Q: What does r2SCAN give for interstitial hydrogen close to the interface between Al₂O₃ and Al₀.₂₅Ga₀.₇₅N(0001) (5.0 Å into the Al0.25Ga0.75N from interface 2, the N face, (000-1), of Al0.25Ga0.75N against Al2O3, bonded to 1 Ga + 1 N at charge +1, bonded to 1 Al + 2 Ga at charge -1) (remark: one site in one model; shallow levels aren't counted)?
A: The thermodynamically stable charge state for E_F at the Al₀.₂₅Ga₀.₇₅N valence band maximum is 1 e and the most stable defect charge when the Fermi energy is at the bottom of the Al₀.₂₅Ga₀.₇₅N conduction band is -1 e.